Calculated properties

bulk diffusion of S in fcc Cu; GGA-PBEsol (remark: the same calculation in r2SCAN missed its lab check); energy of S in the substitutional position above its ground-state configuration there 0.00 eV; ΔE(S_Cu–V_Cu) vs. the lowest-energy S configuration there 0.87 eV